Simulation summary

r²SCAN with spin–orbit coupling gives KAgSO4 (#159) an energy separation of the spin-split valence bands of 3 meV, an α (VB spin splitting) of 0.05 eV Å and a conduction-band spin splitting of 0.00 meV. r²SCAN with spin–orbit coupling predicts that Lu(IO3)F2 (#5) has an energy separation of the spin-split valence bands of 0.00 meV, an α (VB spin splitting) of 0.07 eV Å, a conduction-band spin splitting of 130 meV and a spin-splitting coefficient α for conduction electrons of 0.45 eV Å.